Compound	Symmetry	System	Functional	Remark	Result
AgBiOSe	P4/nmm	(101) surface, 7.3 Å film	PBEsol	-	ionisation energy 4.87 eV
BaZnSe2	P42/m, no. 84	(101) surface plane, film thickness 4.3 Å	r2SCAN	-	EA 2.65 eV
Hf6TiN7	R-3, no. 148	neutral N vacancy (VN) (next to 5 Hf and 1 Ti), simulation box of 28 atoms	r2SCAN	-	DOS within ~0.4 eV of EF 0.352 states/eV per atom
FrPbBi	Imm2, no. 44	(010) surface plane, film thickness 14.3 Å	optPBE-vdW	-	surface energy 0.25 J/m²
ScCuGe	P31m, no. 157	-	r2SCAN	-	DOS within ~0.4 eV of EF 0.189 states/eV per atom
BiAlO3	Pnma, no. 62	-	r2SCAN	-	formation energy -2.30 eV atom⁻¹
Sc3MoO6	R-3	La substituting for Sc, 1 in 12	HSE06	-	ΔE_sub 1.17 eV
CaCuO2	Cmmm	neutral Ca vacancy, 32-atom cell	PBEsol+DMFT	-	largest local d moment surviving at long times in the paramagnet 0.676 μ_B; maximum equal-time d-shell moment 0.941 μ_B
D022 TaPd3	-	Ag substituting for Pd (AgPd) (site 2 of 2), on 1 of 27 sublattice sites	PET-OMat-S (machine-learned potential)	-	ΔE_sub 1.21 eV
Hf2Sn2S7Se	P3m1, no. 156	neutral Hf vacancy (VHf) (site 1 of 2), simulation box of 36 atoms	RS-DDH	-	computed largest gap near EF 1.541 eV; computed E_gap (HOMO-LUMO) 1.541 eV
Ca4PtAu	P4/mmm, no. 123	(101) surface plane, film thickness 8.1 Å	PBEsol	-	work function φ 2.79 eV
Ti2CoPdGe2	Amm2	Cu substituting for Co (next to 4 Ge, 2 Pd and 6 Ti), 1 in 6	r2SCAN	-	length of lattice vector a 7.471 Å; unit-cell edge length b 11.06 Å; lattice constant c 6.417 Å; average distance from the dopant site to its 12 nearest neighbors 2.775 Å; ΔV/V (per-atom volumes) 0.326 %
W2S3Te	C2/m, no. 12	nanosheet, 1-layer	LDA	doubtful	EA 4.52 eV
TiAl7	C2/m, no. 12	neutral Ti interstitial (Ti_i), supercell of 32 atoms, under aluminum-rich conditions	SevenNet-l3i5 (machine-learned potential)	-	defect formation enthalpy ΔHf 1.31 eV
NaC	Immm	(010) surface, 8.1 Å film	HSE12	-	computed direct band gap 4.943 eV
La4PtSeS2	P2/m, no. 10	P substituting for Se (PSe), on 1 of 4 sublattice sites	r2SCAN	-	ΔE_sub 0.86 eV
Ga3SiCN3	Pm	neutral C vacancy, 32-atom cell	LAK	-	net μ_spin per cell 2 μ_B; largest single-site spin moment (m_max) 0.216 μ_B
CsRb2Au3SbAs	Cm	-	PBEsol	-	median of the optical transition energies 2.956 eV; enthalpy of mixing ΔH_mix from the R-3m end members CsRb2Au3Sb2 and CsRb2Au3As2 2.643 meV per atom
CrIr5	Cmmm, no. 65	(010) surface plane, film thickness 22.7 Å	PBEsol	-	mean nearest-neighbour (NN) spacing 2.616 Å; geometric slab thickness excluding atomic radii 20.58 Å; separation of the closest pair of atoms 2.538 Å
Mg4MnNi7	Cmm2, no. 35	near pair	LDA	doubtful	spin polarization P close to the Fermi level -0.29 %; net μ_spin per cell 6.037 μ_B
D0c Pt3Al	-	Ta substituting for Pt (TaPt) (site 1 of 2), on 1 of 24 sublattice sites	rev-vdW-DF2	doubtful: it includes the strain energy of another functional's geometry	ΔE_sub -0.44 eV
RbIrTe2	R-3m, no. 166	(11-20) surface plane, film thickness 8.2 Å	r2SCAN	-	mean nearest-neighbour (NN) spacing 2.854 Å; geometric slab thickness excluding atomic radii 7.466 Å; separation of the closest pair of atoms 2.547 Å
Fe13Co3	P4/mmm, no. 123	neutral Co vacancy (VCo) (site 3 of 3), supercell of 32 atoms, under cobalt-rich conditions	r2SCAN+rVV10	doubtful: it includes the strain energy of another functional's geometry	defect formation enthalpy ΔHf 2.70 eV
La2RhAl4Ge2	C2/m, no. 12	neutral H at an interstitial site (H_i), 36-atom simulation cell, with respect to the elemental phases	HSE06	doubtful: it includes the strain energy of another functional's geometry	defect formation enthalpy ΔHf -0.55 eV
BaIrGeO6	P312, no. 149	-	LDA	not the ground state; doubtful: it includes the strain energy of another functional's geometry	formation energy -1.87 eV atom⁻¹
Rb2TeCl2Br4	I4/m, no. 87	(101) surface plane, film thickness 12.2 Å	HSE06	-	computed band gap Eg 3.10 eV
monoclinic TbHO2	-	(010) surface plane, film thickness 7.3 Å	HSE06	-	ionisation energy 4.68 eV
Co3PdNi	R3m, no. 160	(11-20) surface plane, film thickness 8.9 Å	PBEsol	-	mean nearest-neighbour (NN) spacing 2.381 Å; geometric slab thickness excluding atomic radii 8.155 Å; separation of the closest pair of atoms 2.295 Å
Co4NiCu	P-6, no. 174	-	r2SCAN	-	DOS within ~0.4 eV of EF 0.802 states/eV per atom; spin polarization P close to the Fermi level -65.44 %; largest single-site spin moment (m_max) 1.978 μ_B
PdNi2Zn3	P4/mmm, no. 123	-	PBEsol	without LO-TO splitting	ω_max(Γ) 250 cm⁻¹
WPt2Ge3	Pmc21, no. 26	(010) surface plane, film thickness 9.3 Å	r2SCAN	-	mean nearest-neighbour (NN) spacing 2.505 Å; geometric slab thickness excluding atomic radii 8.592 Å; separation of the closest pair of atoms 2.482 Å
PtPd3Se8	C2/m, no. 12	-	LDA	-	DOS within ~0.4 eV of EF 0.376 states/eV per atom